First-principles data

We ran r²SCAN+rVV10 on the (100) face of selenospinel CuRh2Se4 and found that its surface energy is 0.9 J/m2. We ran r²SCAN+rVV10 on the (20-1) face of monoclinic Nb2PdSe6 (space group C2/m) and found that its surface energy is 0.2 J/m2. We ran DFT-r2SCAN on tetragonal EuPaS4 (space group I41/amd) and found that its shear modulus is 23 GPa and its Young's modulus is 63 GPa. We ran DFT-r2SCAN on tetragonal SrLaCd (space group I4/mmm) and found that its formation energy is -0.2 eV/atom. We ran DFT-r2SCAN on Ba4TiO6 (space group R-3c) and found that its lattice thermal conductivity along a at 300 K by the Boltzmann equation in r2SCAN is 1.93 W/(m K), its lattice thermal conductivity along b at 300 K by the Boltzmann equation in r2SCAN is 1.93 W/(m K), its lattice thermal conductivity along c at 300 K by the Boltzmann equation in r2SCAN is 2.39 W/(m K), its free path beyond which half of the heat is carried at 300 K by the Boltzmann equation in r2SCAN is 16.9 nm, its mean lattice thermal conductivity with one isotope of each element at 300 K by the Boltzmann equation in r2SCAN is 2.09 W/(m K) and its share of the heat-carrying phonons' scattering that is by four-phonon collisions at 300 K by the Boltzmann equation in r2SCAN is 8.7 %. When the (001) face of monoclinic CuIn2Se3I (space group Cm) is calculated with DFT-r2SCAN (remark: may be polar), the surface energy is 0.2 J/m2. When orthorhombic CaTeO4 (space group Pbcn) is calculated with DFT-r2SCAN, the net magnetic moment is 0.0 μB/atom. We ran DFT-HSE06 on orthorhombic KCuSc2Se4 (space group Cmcm) and found that its formation energy is -1.6 eV/atom. We ran DFT-r2SCAN on Li3Zn2SbO6 (space group C2/m) and found that its bulk modulus is 115 GPa. When orthorhombic Ba4InTaO8 (space group Cmmm) is calculated with DFT-HSE06, the calculated band gap is 4.9 eV. When LaFeRhGe2 (space group I-4m2) is calculated with DFT-r2SCAN, the largest atomic moment is 2.90 μB, the magnetisation is 0.00 T, the size of the spin polarisation at Fermi level is 0.00 % and the lead of parallel spins over the best other order is -141 meV per magnetic atom. We ran DFT-r2SCAN on the (11-3) face of monoclinic LiMgAg3 (space group P21/m) and found that its surface energy is 0.9 J/m2.